DB_N + F (N back-bonded to 2 Ga and 1 Al) near the Al₂O₃/Al₀.₂₅Ga₀.₇₅N(0001) interface, 1.3 Å into the Al0.25Ga0.75N from interface 2, the N face, (000-1), of Al0.25Ga0.75N against Al2O3 / HSE06 hybrid DFT (remark: one site in one model; the site was built around H, so may be tight; a lower structure may be missing; not checked against measurements) / binding energy (positive if bound) relative to interstitial F 5.1 Å into the Al0.25Ga0.75N (Fermi level at the VBM of Al0.25Ga0.75N): 3.62 eV